At the transition-state theory on optB88-vdW//r2SCAN+rVV10 level, the reaction O-H* + Ru(EtCp)2 → O-Ru(EtCp)* + EtCpH (Ru(EtCp)2 = bis(ethylcyclopentadienyl)ruthenium) at a full inhibitor layer of trimethoxy(propyl)silane (bound by Si(nPr)(OMe)3 + H* → SiC5H13O2* + CH4O; 2.8 per nm²) on amorphous SiO2 with 4.1 OH/nm² (lateral cell area 1.45 nm², under 10 Pa of gas) (remark: not checked against measurements; from a constrained structure, not a true saddle; one patch of a glass that a learned potential made; the final products' energy is unknown; the slab has a lower form; with estimated vibrations) shows a log10 of the site-normalized net reaction rate in s⁻¹ at 150 °C, with competing channels neglected of -74.8, a log10 of the site-normalized net reaction rate in s⁻¹ at 250 °C, with competing channels neglected of -61.1 and a log10 of the site-normalized net reaction rate in s⁻¹ at 350 °C, with competing channels neglected of -51.8.